DFT results

| crystal | symmetry | case | method | remark | result |
|---|---|---|---|---|---|
| Mg₂AuO₂Cl | No. 166 | - | r²SCAN | - | D_calc 5.97 g/cm³; formation energy ΔE_cp relative to the most competing phases 110 meV/atom; cohesive energy per atom 4.28 eV/atom |
| Li2UN2 | P-3m1 | - | r²SCAN+D4 | - | shear elastic modulus 77 GPa; elastic modulus 193 GPa |
| ordered GaSb₀.₅As₀.₅ | No. 33 | (010)-oriented surface | learned potential, on a structure that it relaxed and DFT didn't | - | ΔE_O* (MLFF energy and relaxation, not DFT-relaxed) 0.89 eV; ΔE_S* (MLFF energy and relaxation, not DFT-relaxed) -0.30 eV; MLIP-predicted adsorption energy difference (O minus S) at the MLIP-optimized geometry without DFT reoptimization 1.19 eV |
| TiNbTc | No. 156 | (10-10)-oriented surface | r²SCAN | - | surface energy 2.70 J m-2 |
| thortveitite-type calcium pyroarsenate | - | - | HSE | - | calculated smallest valence-to-conduction band separation at the same k-point 5.71 eV; calculated E_g (with SOC) 5.71 eV |
| iron palladium (FePd) | No. 129 | (001)-oriented surface | r²SCAN | - | work function φ 4.65 eV |
| SrCa₂GeI₂ | No. 70 | - | r²SCAN+rVV10 | - | magnetic moment 0.00 Bohr magnetons per atom |
| Ti₂Ir₂SnTe | No. 122 | (111)-oriented surface | r²SCAN | may be polar | surface energy 1.76 J m-2 |